Calculations on the ligand transfer F* + GeCl4 → Cl* + GeFCl3, which hands Cl to a top Al atom (originally bonded to 4 F and 2 O) on AlOF in amorphous form (1.39 nm² cell) with r²SCAN+rVV10 (remark: one site of one small amorphous model; the starting site has a lower form) yield a bond length of the newly formed Cl–Al bond in the product state of 2.60 angstrom. With RPBE on r²SCAN geometries, we obtain for beryllium hopping between interstitial positions in MoSi₂ (I4/mmm) (remark: not checked against measurements) a barrier to migration parallel to the (001) plane of 2.81 eV and a 3D migration barrier of 2.85 eV. With HSE06 ΔSCF, we obtain for an O atom (bonded to 1 Si at 1.62 Å and 2 Hf at 2.08 to 2.52 Å; 2.8 Å from the defect's centre; 0.2 Å into the monoclinic HfO2 from the interface) at an O vacancy (charge -1; spin moment 1 μB; 0.6 Å into the amorphous SiO2 from the interface) in a stack of m-HfO₂(001) on a-SiO₂ (remark: atoms' shifts narrowly missed their lab check; one small model of the interface; the mean of any spin-split line) an O 1s core-level shift (CLS) referenced to the same atom in the defect-free cell of -0.46 eV. With r²SCAN+rVV10, we obtain for the etch step (*O)2SiF2 + HF(g) + NH3(g) → (*O)SiF3 + *OH + NH3(g) (HF breaking the Si-O back bond, with NH3 as the proton's relay; once the site has reacted with 2 HF) on bare α-quartz SiO2(0001), closed by siloxane bridges (1.44 nm² cell) (remark: this method missed its lab check on barriers; a barrierless path may exist; a better way to the gas may need less; a higher saddle may lie on the way; the saddle covers only a later part of the step) an effective activation energy Ea,eff (largest rise from any state to any subsequent state, desorption included) of 1.07 eV. With RPBE on rescaled r²SCAN geometries, we obtain for an excess fluorine atom in a-Ta₅₀C₂₅N₂₅ (mean over cells, without zero-point energy) (remark: not checked against measurements; a site's energy may be too low, if the glass itself settled; a most stable site has a host atom moved to another place, and a lower one may have been missed; an unconverged hop may be higher; the glass itself settled at a site, which makes this unsure; for H in metallic glasses such barriers are mostly above the measured ones; a learned potential made the glass) a diffusion energy barrier of 2.74 eV. With HSE06 hybrid DFT, we obtain for interstitial boron (Bᵢ) in 2H-WS₂ (P6₃/mmc) (remark: this charge state isn't settled) a shortest B–S separation, defect charge -2 of 1.71 angstrom. With PBEsol ΔSCF on r²SCAN+rVV10 geometries, we obtain for a surface Rh atom (bonded to 9 Rh, and to I and Ti of the adsorbate; 0.1 Å above the adsorbate-free surface's top heavy atom; one of 4 alike) beside intact adsorbed TiI4 on bare Rh(111) slab (coverage 1.01 per nm²) (remark: its lab check passed, but had no case like this; partly dissociated, with a bond stretched by over 18%; at best metastable, as a reacted form is lower) an EB(Rh 3d5/2) (EF = 0, calibrated to one experimental line) of 306.89 eV and a Rh 3d5/2 chemical shift referenced to the substrate's own Rh 3d5/2 line of -0.33 eV. Calculations on interstitial magnesium (Mgᵢ) in cubic AlP (charge +2, no free-carrier scattering) with HSE06 (partly with r²SCAN force constants) + T-matrix and Boltzmann transport (remark: the same calculation in r2SCAN missed its lab check on dopants that give free carriers; the defect's scattering is probably a little low) yield a κ_lat(300 K) at a defect concentration of 1×10¹⁷ cm⁻³ of 105 W/m·K, a lattice thermal conductivity κL (300 K, 1e18 defects/cm³) of 104 W/m·K, a kL (300 K, defect conc. 1e19 cm⁻³) of 95.6 W/m·K, a kph (300 K, defect conc. 1e20 cm⁻³) of 63.3 W/m·K and a κ_lat(300 K) at a defect concentration of 1×10²¹ cm⁻³ of 28.6 W/m·K. Calculations on a Ga atom (bonded to 4 O; 3.03 Å from the defect) at an O vacancy (charge 0; the missing O was bonded to 2 In and 1 Ga; nearest metals In at 1.6 Å, Ga at 1.8 Å, In at 2.7 Å, Ga at 3.0 Å and Ga at 3.3 Å) in indium gallium oxide (amorphous, 1 In per 2 Ga) with LAK on r²SCAN geometries (remark: such values missed their lab check; a learned potential made the glass) yield a C_Q(⁷¹Ga) of 24.2 MHz. Calculations on phosphorus at the silicon position (P_Si) in sinoite (Si₂N₂O) (net spin 0 μB at charge +1 and 1 μB at charge 0) with HSE06 hybrid DFT (remark: one charge is never the lowest (negative U); such values missed their lab check) yield an E(q = +1, Req of q = 0) − E(q = +1, Req of q = +1) of 2.84 eV, a dimensionless Huang–Rhys coupling constant S for the defect relaxing in charge state +1 from its charge 0 geometry of 54, an effective phonon energy ħΩ in charge state +1, along the +1/0 configuration coordinate of 50 meV, an effective phonon energy ħΩ in charge state 0, along the +1/0 configuration coordinate of 49 meV and a photoluminescence linewidth at 0 K for recombination of a valence-band hole with the defect in charge state 0 of 0.86 eV. Calculations on interstitial hydrogen (Hᵢ) in α-quartz GeO₂ (net spin 0 μB at charge +1 and 1 μB at charge 0) with r2SCAN meta-GGA (remark: one charge is never the lowest (negative U); such energies were too low in their lab check) yield an optical ionization energy (vertical) for electron detrapping from charge 0 of 2.26 eV and a vertical luminescence energy for valence-band hole capture, initial defect charge 0 of 1.96 eV. Calculations on an anatase TiO₂ supercell of 16 formula units with 1 B and 1 Ta substituting for Ti (lowest arrangement found, stress-free) with r²SCAN+rVV10 (remark: this method missed its lab check; the rutile cell can't hold a distortion that may lower it; these methods wrongly put other TiO2 phases below rutile) yield a relative energy (rutile = 0) of 16.2 meV per formula unit. Calculations on interstitial N paired with Si substituting for Ru in Ru (P6₃/mmc) (96-site supercell) with r2SCAN meta-GGA yield a Si–N separation in the most stable configuration found of 1.71 angstrom. With LAK on r²SCAN geometries, we obtain for germanium (space group Fd-3m) with a substitutional zinc concentration of 1.4×10²¹ atoms/cm³ (3.12 at.%) (periodic array of neutral dopants, at the undoped r2SCAN lattice, no spin-orbit coupling, conduction band edge taken at L) (remark: not checked against measurements) a calculated forbidden energy gap of the dopant-free host of 0.754 eV. Calculations on SiH₃CH₃ on Me-amd-precovered Ni/Si-terminated NiSi(111) (1.9 Me-amd/nm²) (1.54 nm² cell, Me-amd: N,N'-dimethylacetamidinate) with rev-vdW-DF2 (remark: this method missed its lab check on clean surfaces) yield an Ead (negative = bound) of -0.38 eV. Calculations on Si on Hf's site next to W on Hf's site in HfZrO4 (Pc) (polar orthorhombic phase, Hf and Zr in alternate (001) planes, charge 0, spin 1, about C1 symmetry, nucleus: Zr with 7 O at 2.11 to 2.30 Å, 3.36 Å from the atom with the most spin) with PBEsol on HSE06 geometries (remark: hardly checked against measurements for such a metal; the isotropic part lacks core polarization) yield a ⁹¹Zr dipolar hyperfine term T (A∥ = a_iso + 2T) of -0.56 MHz. With r2SCAN meta-GGA, we obtain for W (Pm-3n) (A15 structure, in tension along [100], other stresses relaxed) (remark: this method missed its lab check; in r2SCAN an instability sets in before the peak) a tensile σ_ideal (first true-stress peak) of 49.0 GPa and a ratio of theoretical strength to Young's modulus (σth/E) of 0.085. With DFT-LDA, we obtain for rutile TiO₂ with 2 Ti replaced by Al and 1 oxygen vacancy in a supercell of 8 formula units (lowest arrangement found, (110) film clamped to the lattice of RuO2, space group Cm) (remark: not checked against measurements; the film keeps a shear from its dopants' order) a strain applied to the film plane via the basal-plane lattice parameter (tension positive) of -1.63 % and an in-plane strain εc imposed through lattice constant c (tensile > 0) of 5.13 %. Calculations on pyridine adsorbed on fluorinated bixbyite Y2O3(111), with 9.3 F per nm² (coverage 0.52 per nm², intact) with rev-vdW-DF2//r²SCAN+rVV10 (remark: not checked against measurements; one of several forms of this termination) yield an energy of adsorption, negative when adsorption is favorable of -1.01 eV. Calculations on the vacancy–fluorine complex (V_In–F_O) in bixbyite In₂O₃ (on the In site with 6 O neighbours at a mean 2.19 Å, net spin 2 μB at charge +2 and 1 μB at charge +1) with DD-r²SCAN (remark: the same atoms are lower as another defect; the host also self-traps holes; such barriers missed their lab check, and real ones can be far lower) yield a nonradiative hole capture barrier in the Marcus approximation, charge state +1 before capture of 0.00 eV. With r²SCAN+rVV10, we obtain for the etch step *OH + *OH → *O + H2O(g) (H2O forming from OH and a neighbouring OH; once the site has reacted with 2 HCl) on bare (110) surface of rutile TiO₂ (1.15 nm² cell) (remark: sensitive to the slab's thickness) a transition-state Bader charge of the reacting H atom of 0.63 e. Calculations on the chlorine–aluminum complex (Cl_C–Al_Si) in 4H-SiC (4H polytype, charge -2, on the C site with 4 Si at 1.88 to 1.90 Å and the Si site with 4 C at 1.88 to 1.89 Å) with r2SCAN meta-GGA (remark: such values missed their lab check) yield an initial-state C 1s core-level shift ΔEB with respect to the perfect crystal for the atom at 5.6 Å from the defect centre of -0.73 eV. Calculations on the etch step (*Si)SiCl3 + H2O(g) → *SiH + SiCl3(OH)(g) (H2O breaking the last Si-Si back bond; once the site has reacted with 2 Cl2) on Si(100)-2×1 with the dangling bond of every dimer atom saturated by one Cl (1.18 nm² cell) with HSE06-D3(BJ)//r²SCAN+rVV10 with a CCSD(T) cluster correction (remark: not checked against measurements; includes the strain of a crowded layer; may include the relief of strain in an etched pit) yield a ΔE_rxn with reactants and products at infinite separation of -3.06 eV, a reaction energy from separated reactants to adsorbed products of -3.51 eV and an E_des of the gaseous product of 0.46 eV. With HSE06 on r²SCAN geometries, we obtain for an O atom (bonded to 3 In and 1 Zn; 3.19 Å from the defect) at an O vacancy with one H 2.5 Å away (charge -1; as H on metal; the missing O was bonded to 3 In and 1 Zn; the metals nearest to the vacant site are In at 1.6 Å, In at 1.8 Å, Zn at 2.7 Å, In at 2.7 Å and In at 3.3 Å) in amorphous In-Ga-Zn-O (In:Ga:Zn = 5:1:3) (remark: such values missed their lab check; a learned potential made the glass; metals trap two of the electrons, and in HSE06 such forms are almost never as stable as charge +1) a ¹⁷O quadrupolar coupling constant C_Q of 3.55 MHz.